Crystal  Theory  Remark  log10 of the HPL rate constant k∞ in s⁻¹ at 200 °C  log10 of the HPL rate constant k∞ in s⁻¹ at 300 °C  log10 of the HPL rate constant k∞ in s⁻¹ at 400 °C
the gas-phase reaction SiH4 → SiH2 + H2  transition-state theory on ωB97M(2)//PBE0-D3(BJ)  not checked against measurements  -12.8  -8.0  -4.6
gas-phase reaction W(OEt)5 → W(OH)(OEt)4 + C2H4  transition-state theory on ωB97M-V  not checked against measurements  -13.1  -8.4  -5.2
the gas-phase reaction Ba(NEtMe)2 → BaH(NEtMe) + MeN=CHMe  transition-state theory on PBE0-D3(BJ)  not checked against measurements; the saddle lies below the separated products  1.5  4.4  5.8
gas-phase reaction SiH3Me → SiHMe + H2  transition-state theory on ωB97M-V//PBE0-D3(BJ)  not checked against measurements  -14.1  -9.2  -5.7
the gas-phase reaction InMe2(NHEt) → InHMe2 + HN=CHMe  transition-state theory on r²SCAN-D4//PBE0-D3(BJ)  not checked against measurements  0.0  2.3  3.9
gas-phase reaction B(iBu)3 → BH(iBu)2 + Me2C=CH2  transition-state theory on r²SCAN-D4//ωB97M-V  not checked against measurements; the saddle lies below the separated products  0.9  3.0  4.5
the gas-phase reaction AlMe2(NEtMe) → AlHMe2 + MeN=CHMe  transition-state theory on CCSD(T)//PBE0-D3(BJ)  not checked against measurements; the saddle lies below the separated products  -4.1  -1.0  1.1
gas-phase reaction InCl2(NHMe) → InHCl2 + HN=CH2  transition-state theory on ωB97M(2)//PBE0-D3(BJ)  not checked against measurements  -6.0  -2.7  -0.3
the gas-phase reaction In(NMe2)3 → InH(NMe2)2 + MeN=CH2  transition-state theory on ωB97M(2)//PBE0-D3(BJ)  not checked against measurements  -5.2  -2.0  0.4
gas-phase reaction GeH3Me → GeH2 + CH4  transition-state theory on r²SCAN-D4//PBE0-D3(BJ)  not checked against measurements  -12.1  -7.5  -4.3
gas-phase reaction SeH(OiPr) → Se + iPrOH  transition-state theory on CCSD(T)//PBE0-D3(BJ)  not checked against measurements; the products need a change of spin  -4.7  -1.6  0.6
gas-phase reaction Ga(NEt2) → GaH + EtN=CHMe  transition-state theory on r²SCAN-D4//PBE0-D3(BJ)  not checked against measurements; the saddle lies below the separated products  0.1  2.8  4.5
the gas-phase reaction Si(iPr)(OMe)3 → SiH(OMe)3 + propene  transition-state theory on ωB97M(2)//PBE0-D3(BJ)  not checked against measurements  -26.6  -19.7  -14.9
gas-phase reaction Mo(NEtMe)5 → Mo(NHMe)(NEtMe)4 + C2H4  transition-state theory on ωB97M-V//PBE0-D3(BJ)  not checked against measurements  -17.7  -12.4  -8.6
the gas-phase reaction GaH2(SiMe3) → GaH + SiHMe3  transition-state theory on CCSD(T)//PBE0-D3(BJ)  not checked against measurements  -2.7  -0.1  1.8
gas-phase reaction AlMe2(NHMe) → AlHMe2 + HN=CH2  transition-state theory on ωB97M(2)//PBE0-D3(BJ)  not checked against measurements; the saddle lies below the separated products  -6.4  -3.1  -0.7
the gas-phase reaction TaCl4(NiPr2) → TaHCl4 + iPrN=CMe2  transition-state theory on r²SCAN-D4//PBE0-D3(BJ)  not checked against measurements; the saddle lies below the separated products  -7.0  -3.5  -1.0
the gas-phase reaction WHCl4 → WCl3 + HCl  transition-state theory on r²SCAN-D4//PBE0-D3(BJ)  not checked against measurements; the products need a change of spin  -7.0  -3.3  -0.7
gas-phase reaction Ga(OiPr) → Ga(OH) + propene  transition-state theory on ωB97M(2)//PBE0-D3(BJ)  not checked against measurements  -15.5  -10.3  -6.7
gas-phase reaction GaH2(NEt2) → GaH3 + EtN=CHMe  transition-state theory on ωB97M-V//PBE0-D3(BJ)  not checked against measurements  -2.6  0.2  2.2
the gas-phase reaction TiCl3(OEt) → TiCl3(OH) + C2H4  transition-state theory on CCSD(T)//PBE0-D3(BJ)  not checked against measurements  -12.3  -7.7  -4.5
gas-phase reaction Zr(NHiPr)(NMe2)3 → ZrH(NMe2)3 + HN=CMe2  transition-state theory on ωB97M-V//PBE0-D3(BJ)  not checked against measurements; the saddle lies below the separated products  -2.9  -0.1  1.8
gas-phase reaction Ga(tBu)Cl2 → GaHCl2 + Me2C=CH2  transition-state theory on PBE0-D3(BJ)  not checked against measurements  -8.9  -5.1  -2.5
gas-phase reaction SiF3(NiPr2) → SiF3(NHiPr) + propene  transition-state theory on r²SCAN-D4//PBE0-D3(BJ)  not checked against measurements  -15.2  -10.2  -6.6